* Fe2TaSi [Fm-3m, No. 225]: DFT (r2SCAN) mass density 10.73 g/cc, E_compound − E_competing phases 107 meV per atom, cohesive energy Ec 5.78 eV per atom, DOS(EF) 0.26 per eV per atom
* ordered Cs2SnBr1.5Cl4.5 [Cmm2, No. 35]: DFT (r2SCAN) formation energy from the elements -1.71 eV per atom
* ZnSi2PN5 [Cmc21], (100) surface: DFT (r2SCAN) specific surface energy 2.08 J/m²
* AuGe [Cmmm, No. 65]: DFT (r2SCAN) mass density 10.96 g/cc, E_compound − E_competing phases 36 meV per atom, cohesive energy Ec 3.59 eV per atom, DOS(EF) 0.17 per eV per atom
* NiAs-type IrSn: DFT (r2SCAN) formation energy from the elements -0.25 eV per atom
* C14 SrMg2 [P63/mmc]: phonons alone in r²SCAN, at 300 K electronic mean free path ℓ at T = 300 K from r²SCAN, with any spin–orbit coupling correction included 10.4 nm, intrinsic (phonon-limited) resistivity ρ at 300 K 22.71 μΩ cm
* PrRe4Si2 [Cmmm, No. 65]: DFT (r2SCAN) mean atomic volume 17.2 Å³ per atom
* V2ZnC MAX phase: DFT (r2SCAN) mass density 6.31 g/cc, E_compound − E_competing phases 6 meV per atom, cohesive energy Ec 5.04 eV per atom, DOS(EF) 0.42 per eV per atom
* TaRu3C [Pm-3m, No. 221]: r²SCAN+rVV10, with independent particles Im(ñ) of the film at 365 nm 4.16, film RI at 365 nm 3.34
* RbInP [C2/m, No. 12]: r²SCAN+rVV10 mean atomic volume 30.5 Å³ per atom
* Ru4RhPdAg6Zn3Ge2Si [P4mm, No. 99]: DFT (r2SCAN) net magnetic moment μ 0.00 Bohr magnetons per atom
* HfIrSn [P-62m, No. 189], (11-21) surface: DFT (r2SCAN) specific surface energy 1.38 J/m²
* CaNd3Sc4Te8 [R-3m, No. 166]: DFT (r2SCAN) (remark: 4f moments left out) net magnetic moment μ 0.00 Bohr magnetons per atom
* NaPb2Mn2V3O12 [I41/acd], temperature: 300: Boltzmann equation in r²SCAN+U (remark: without scattering by spins) κl,avg (300 K, phonon BTE, r2SCAN+U) 0.91 W/m-K, lowest directional κL at 300 K (r2SCAN+U, phonon BTE) 0.90 W/m-K, ratio of maximum to minimum directional lattice thermal conductivity at 300 K from the Boltzmann transport equation with r2SCAN+U 1.04
* SrTl4Te [Cmcm, No. 63]: DFT (PBEsol) mean atomic volume 31.9 Å³ per atom
* NH4MgF3 [P-4m2, No. 115]: rev-vdW-DF2 net magnetic moment μ 0.00 Bohr magnetons per atom